With r²SCAN+D3, we obtain for ZrNI (zirconium nitride iodide) (Cmcm, No. 63) a calculated band gap of 2.05 eV.
Calculations on LaAuPb intermetallic (P63mc, No. 186) (no spin) with r2SCAN yield a calculated band gap of 0.00 eV.
With HSE06, we obtain for As1 Mg2 N3 (Cmc21, No. 36) a calculated band gap of 4.10 eV.
Calculations on ZnB2O4 (P21212) with PBE yield a calculated band gap of 3.68 eV.